First-principles data

Compound & Space group & Theory & Remark & Average electron effective mass [mₑ] \\
\hline
TiZrO$_{4}$ & #65 & PW91 & doubtful & 0.94 \\
Rb4SnPtBr12 & P-3m1 & DFT (PBEsol) & - & 0.48 \\
KO$_{3}$Br & #160 & PBE+D3 & - & 0.69 \\
sinoite (disilicon dinitride oxide) & - & SCAN & - & 0.45 \\